Simulation summary

[r2SCAN+rVV10] VAlO4 (I41md): formation energy per atom = -2.8 eV per atom
[DFT (r2SCAN)] HoCd2Si2 (I4/mmm): D_calc = 7.25 g/cm3, energy relative to competing phases = 214 meV/atom, total DOS at the Fermi energy = 0.27 per eV per atom